Si(100)-(2×1)-H phase with all dimers doubly occupied as H–Si–Si–H, band of the rock of CH2 bonded to C and N (mixed with the rock of CH3 bonded to C; 3 modes per cell) at the reacting site after the step Si-H* + Hf(NEtMe)4 → Si-Hf(NEtMe)3* + HNEtMe, 1.2 nm² cell by PBEsol (remark: not checked against measurements; the product may have lower forms; rough, from few k-points) -> infrared intensity (per cell, summed over both in-plane directions) 12 km/mol
α-cristobalite SiO2(101) with 4.9 single silanols per nm², band of the rock of CH3 bonded to N (mixed with the antisymmetric deformation of CH3 bonded to N; the highest in wavenumber of 5 such; one mode per cell) at the reacting site after the step O-H* + SiMe2(NMe2)2 → O-SiMe(NMe2)2* + CH4, 1.6 nm² cell by r2SCAN+rVV10 (remark: not checked against measurements; the product may have lower forms) -> infrared intensity (per cell, field normal to the surface) 15 km/mol